Calculated properties

According to SCAN+rVV10, a Mg-for-In substitution (site 2 of 3) in In5AlP6 (space group Pmm2, No. 25) (1 in 10) (remark: doubtful: it includes the strain energy of another functional's geometry) has a ΔE_sub of 0.24 eV.